When N on O's site in amorphous InGaZnO4 of low density (5.53 g/cm³) is calculated with r2SCAN (remark: a learned potential made the glass; not checked against measurements, and a related check on crystals missed), the transition energy E(+1/-1), standard deviation over sites is 0.23 eV and the site-to-site spread (1σ) in the (+1/-1) defect level position above E_v is 0.27 eV.